Computed values

Formula, Case, Theory, Remark, Result
a-SiO2 with F at an areal density of 4.1 × 10¹⁴ cm⁻², "etch step (*O)2SiF2 + CH3F(g) → (*O)SiF3 + *OCH3 (CH3F breaking the Si-O back bond; once the site has reacted with 1 HF), Si center, neighbors before reaction F (1.56 Å), F (1.57 Å), O (1.60 Å) and O (1.60 Å), scission of the 1.60 Å bond, 1.45 nm² cell", HSE06-D3(BJ)//r²SCAN+rVV10 with a CCSD(T) cluster correction, "r2SCAN+rVV10 missed its lab check on barriers; one patch of a glass that a learned potential made; one site of one small amorphous model; the surface is metastable, as it has a lower form", barrier height ΔE‡ above the adsorbed pre-reaction complex 2.67 eV; transition-state energy relative to the separated reactants 2.38 eV; reverse barrier 2.82 eV; effective barrier (largest energy rise from an earlier to a later state along the pathway) 2.67 eV
H:Si(100)-2×1 with both atoms of every dimer singly terminated, "reaction Si-H* + SiH2(NHtBu)2 → Si-NHtBu* + SiH3(NHtBu) (ligand's swap with surface hydrogen), in-plane supercell area of 1.18 nm²", r²SCAN+rVV10, not checked against measurements, "intrinsic activation energy (adsorbed state to transition state) 1.45 eV; transition-state energy relative to the separated reactants 0.88 eV; transition-state energy relative to the adsorbed products 1.22 eV; overall Ea (max. rise from any state to a later state, incl. desorption) 1.45 eV"
"otherwise hydrogen-covered, 2×1-reconstructed (001) surface of silicon", "reaction Ge2H5* + H* → GeH2* + GeH4(g) (elimination from an adsorbed fragment; the group's GeH3 leaves with the other site's H, and its Ge atom bonds to that site) at the two atoms of one dimer (Ge-Ge2H5 and Ge-H), in-plane supercell area of 2.36 nm²", HSE06-D3(BJ)//r²SCAN+rVV10 with a CCSD(T) cluster correction, not checked against measurements, "forward barrier, largest rise from a minimum to a saddle point 2.70 eV"
adsorbate-free GaP(110), "etch step CH2F2(g) → CH2F (on 1 P) + F (on 1 Ga) (CH2F2 breaking its C-F bond), surface area of 1.25 nm² per cell", HSE06-D3(BJ)//r²SCAN+rVV10, not checked against measurements, "barrier height measured from the adsorbed state 1.02 eV; transition-state energy relative to the separated reactants 0.67 eV; reverse barrier 1.92 eV; overall activation energy, taken as the largest climb from any state to a later one 1.02 eV"
CuCl(110), "ligand transfer Cl* + Zn(C2H5)2 → C2H5* + ZnCl(C2H5), which hands C2H5 to a top Cu atom (originally bonded to 3 Cl), 1.60 nm² cell", r²SCAN+rVV10, "this method missed its lab check on barriers; the saddle may be that of another motion; the whole slab distorted, so it may not be the real surface", barrier height measured from the adsorbed state 0.59 eV; transition-state energy relative to the separated reactants -0.28 eV; ETS − E_products(ads) 0.13 eV
Cl-covered Ge(111), "reaction GeCl2(g) + Cl* → GeCl3* (insertion in a surface bond) at a surface Ge atom, 1.25 nm² cell", rev-vdW-DF2//r²SCAN+rVV10, not checked against measurements, "ΔE‡ (from the adsorbed state) 0.92 eV; transition-state energy relative to the separated reactants 0.65 eV; reverse barrier 0.63 eV; overall reaction barrier, maximum energy rise from any state to a subsequent state 0.92 eV"
amorphous InGaZnO4 with a surface OH density of 6.9 nm⁻², "reaction OH* + EtOH → OEt* + H2O (surface group's replacement), in-plane supercell area of 1.16 nm²", rev-vdW-DF2//r²SCAN+rVV10, not checked against measurements; one patch of a glass that a learned potential made; the barrier may be largely the molecule's release from another site, "intrinsic activation energy (adsorbed state to transition state) 0.59 eV; transition-state energy relative to the separated reactants -0.32 eV; transition-state energy relative to the adsorbed products 0.33 eV; overall Ea (max. rise from any state to a later state, incl. desorption) 0.92 eV"
InN(000-1) surface with hydrogen adatoms, "reaction In(CH3)3(g) + H* → In(CH3)2* + CH4(g) (exchange with a surface group; the molecule's C atom bonds to the surface group's H atom, and the rest of the molecule stays on the surface) at a surface N atom, 75% H coverage of the top-layer atoms, lateral cell area 1.30 nm²", ωB97M-V//r²SCAN+rVV10, not checked against measurements, ΔE‡ (from the adsorbed state) 1.75 eV; transition-state energy relative to the separated reactants -0.19 eV; barrier for the back reaction of the adsorbed products 0.69 eV
β-Si3N4(0001) terminated with 6.0 NH2 and 6.0 NH groups per nm², "reaction Ga-N-H* + TiCl4 → Ga-N-TiCl3* + HCl (next cycle's ligand exchange; following N-H* + GaMe3 → N-GaMe2* + CH4 and then N-GaMe2* + NH3 → N-GaMe(NH2)* + CH4 and then N-GaMe(NH2)* + NH3 → N-Ga(NH2)2* + CH4; the grafted Ga is bonded to one N and one NH2 of the surface), in-plane supercell area of 1.50 nm²", HSE06-D3(BJ)//r²SCAN+rVV10 with a ωB97M-V cluster correction, r2SCAN+rVV10 missed its lab check on barriers; a higher saddle may lie on the way, "forward barrier, largest rise from a minimum to a saddle point 1.10 eV; transition-state energy relative to the separated reactants -1.09 eV; reverse barrier, largest rise from a minimum to a saddle 0.23 eV"
glassy TiSi2O6, "reaction Ti-O + NH3 → Ti-NH2 + H-O of one molecule with one Ti-O bond, for one representative 1.79 Å Ti–O bond, attacked Ti coordinated by 5 O, leaving O by 2 Ti, Ti–O–Ti angle 120°", r²SCAN+rVV10, "barely checked against measurements; a learned potential made the glass; other bonds change too; probably about 0.2 eV too low, to judge by coupled cluster on molecules; the search is unsure in glasses with a metal; the attacked bond doesn't fully break; a higher saddle may lie on the way", barrier to reaction from the molecule's energetically most favourable state beside the bond 1.68 eV
"chlorinated α-Al2O3(0001), with 5.1 terminal Cl and 5.1 bridging OH per nm²", "reaction O-H* + SiH(NMe2)3 → O-SiH(NMe2)2* + HNMe2 (first ligand exchange), 1.37 nm² cell", ωB97M-V//r²SCAN+rVV10, r2SCAN+rVV10 missed its lab check on barriers, energy barrier measured from an intermediate 2.75 eV; transition-state energy relative to the separated reactants 0.60 eV; backward barrier from an intermediate 2.45 eV
AlN(10-10) surface terminated by one OH per top-layer Al and one H per top-layer N, "reaction O-H* + WF6 → O-WF5* + HF (first ligand exchange), A = 0.93 nm² per surface cell", RPBE//r²SCAN+rVV10, r2SCAN+rVV10 missed its lab check on barriers; other bonds change too, ΔE‡ (from the adsorbed state) 0.04 eV; effective energy barrier including the desorption step (largest climb from any state to any later state) 0.32 eV
"Ir(111) surface, no adsorbates or surface termination groups", "reaction Ru(EtCp)2 → C14H17Ru* + H* (dissociative adsorption), A = 1.02 nm² per surface cell", r²SCAN+rVV10, this method missed its lab check on barriers; a lower path may exist; other bonds change too, ΔE‡ (from the adsorbed state) 0.76 eV
monoclinic HfO2(001) hydroxylated to 7.6 bridging OH/nm², "reaction O-H* + O-ZnEt* → (O)2Zn* + C2H6 (later ligand exchange; following O-H* + ZnEt2 → O-ZnEt* + C2H6; the grafted Zn is bonded to two O and one OH of the surface), in-plane supercell area of 1.06 nm²", HSE06-D3(BJ)//r²SCAN+rVV10, r2SCAN+rVV10 missed its lab check on barriers, activation energy Ea 1.77 eV
adsorbate-free TaC(100), "etch step XeF2(g) → 2 F (each on 1 Ta) + Xe (on 1 Ta) (XeF2 breaking its Xe-F bond), surface area of 1.29 nm² per cell", r²SCAN+rVV10, not checked against measurements; no saddle was found, ETS − EIS 0.00 eV
"Pt(111) surface, no adsorbates or surface termination groups", "reaction Et* + H* → C2H6 (ligand's removal by adsorbed hydrogen; following C2H6 → Et* + H*), A = 1.07 nm² per surface cell", rev-vdW-DF2//r²SCAN+rVV10, not checked against measurements; its electronic state is in doubt, barrier height 0.79 eV; barrier for the back reaction of the adsorbed products 0.64 eV
Ta(110) at a terrace loading of 3.3 Cl/nm², "etch step *TaOCl + *Cl → TaOCl2(g) (the Ta is an adatom, and takes Cl from the terrace), surface area of 1.23 nm² per cell", rev-vdW-DF2//r²SCAN+rVV10, not checked against measurements; a higher saddle may lie on the way, activation energy barrier 0.82 eV; ETS − E_products(ads) 0.15 eV
clean (110) surface of GaAs, "reaction N2H4 → NHNH2* + H* (dissociative adsorption), A = 1.35 nm² per surface cell", HSE06-D3(BJ)//r²SCAN+rVV10, r2SCAN+rVV10 missed its lab check on barriers, ΔE‡ (from the adsorbed state) 1.94 eV; transition-state energy relative to the separated reactants 0.50 eV; reverse barrier 1.01 eV
clean InAs(110), "reaction GaCl3(g) → GaCl2* + Cl* (dissociative adsorption; GaCl2 goes to the As atom and Cl to the In atom) at two bonded surface atoms (bare In and bare As), 1.57 nm² cell", r²SCAN+rVV10, this method missed its lab check on barriers, ΔE‡ (from the adsorbed state) 0.87 eV; transition-state energy relative to the separated reactants -1.44 eV; reverse barrier 0.33 eV
clean GaSb (110), "reaction GaCl3(g) → GaCl2* + Cl* (dissociative adsorption; GaCl2 goes to the Sb atom and Cl to the Ga atom) at two bonded surface atoms (bare Ga and bare Sb), A = 1.58 nm² per surface cell", HSE06-D3(BJ)//r²SCAN+rVV10, r2SCAN+rVV10 missed its lab check on barriers, ΔE‡ (from the adsorbed state) 0.84 eV; transition-state energy relative to the separated reactants -1.49 eV; reverse barrier 0.51 eV
InF3(01-12), "ligand transfer F* + Si(CH3)3(NMe2) → NMe2* + SiF(CH3)3, which hands NMe2 to a top In atom (originally bonded to 6 F), 1.17 nm² cell", r²SCAN+rVV10, this method missed its lab check on barriers; a lower path may exist, barrier height measured from the adsorbed state 0.88 eV; transition-state energy relative to the separated reactants -0.25 eV; ETS − E_products(ads) 0.47 eV
hydroxylated bixbyite In2O3(111) with 3.4 bridging OH/nm², "reaction O-H* + O-InMe(dmp)* → (O)2In(dmp)* + CH4 (later ligand exchange; following O-H* + InMe2(dmp) → O-InMe(dmp)* + CH4; the grafted In is bonded to one O and one OH of the surface; dmp = 3-dimethylaminopropyl), A = 1.78 nm² per surface cell", RPBE//r²SCAN+rVV10, r2SCAN+rVV10 missed its lab check on barriers; a lower path may exist; may be largely strain, ΔE‡ (largest minimum-to-saddle-point energy rise) 1.52 eV; backward barrier from an intermediate 1.09 eV
"hydroxylated bixbyite Y2O3(111), with 3.1 bridging OH per nm²", "reaction OH* + MeOH → OMe* + H2O (surface group's replacement), in-plane supercell area of 1.94 nm²", HSE06-D3(BJ)//r²SCAN+rVV10, not checked against measurements; the product isn't quite the equation's, "intrinsic activation energy (adsorbed state to transition state) 0.42 eV; transition-state energy relative to the separated reactants -0.77 eV; transition-state energy relative to the adsorbed products 0.36 eV; overall Ea (max. rise from any state to a later state, incl. desorption) 1.12 eV"
bare anatase TiO2 (101) slab, "reaction AlMe2* → AlMe* + Me* (further dissociation; following AlMe3 → AlMe2* + Me*; the grafted Al is bonded to two O of the surface), A = 1.16 nm² per surface cell", HSE06-D3(BJ)//r²SCAN+rVV10, not checked against measurements, barrier height 0.59 eV; reverse barrier 0.12 eV